| Formula | Space group | System | Functional | Remark | Result |
|---|---|---|---|---|---|
| LaAu2ZnAl | - | (100)-oriented slab, thickness ≈ 8 Å | r²SCAN | - | workfunction 3.8 eV |
| FrAgSnCl4F2 | C2 | - | HSE | - | hole effective mass (harmonic mean over directions) 3.105 m0; Hill shear modulus 3.69 GPa; E_Hill 9.66 GPa; ν_H 0.310; v_L (polycrystal) 1.893 km s⁻¹; transverse elastic wave velocity in the polycrystal 0.994 km s⁻¹ |
| CaPtGe | P21/c, #14 | - | GGA-PBEsol | - | formation energy per atom -0.9 eV atom⁻¹ |
| In5Al | Cmmm, #65 | - | GGA-PBEsol | doubtful | N(E) within ~0.4 eV of E_F 0.472 states/eV per atom |
| PuSbTe | P4/nmm | (100) surface, 6.4 Å film | PET-OMat-S (machine-learned potential) | - | surface energy γ 0.8 J/m2 |
| Mg2TaPd9 | P4/mmm, #123 | neutral missing palladium atom (VPd) (site 4 of 4), vs. pure elements, 24 atoms/cell | r2SCAN+SOC | doubtful: it includes the strain energy of another functional's geometry | energy of formation 1.8 eV |
| SrCaZnPAs | Cmc21, #36 | - | r2SCAN+D3(BJ)-ATM | - | calculated largest energy gap near the Fermi level 1.122 eV; calculated electronic gap between occupied and empty levels 1.122 eV |
| SrGe2As2 | - | neutral Sr vacancy in a sheet, 35-atom cell | revTPSS | doubtful | workfunction 4.8 eV |
| Ti6PtSn2 | P-62m, #189 | lead incorporated on the tin sublattice (PbSn), substitution level 1/6 | PET-OMAD-S (machine-learned potential) | - | energy of substitution 0.9 eV |
| ZnIn4P4S (11-20) surface | R3m, #160 | 6.2 Å thick film | r²SCAN | - | surface energy γ 0.7 J/m2 |
| MoPt4 (110) surface | I4/mmm, #139 | 3.9 Å thick film | r2SCAN+SOC | - | surface energy γ 2.3 J/m2 |
| ordered CdS0.2Te0.8 | Cm, #8 | - | Stillinger-Weber (force field) | - | atomic volume 32 A^3/atom |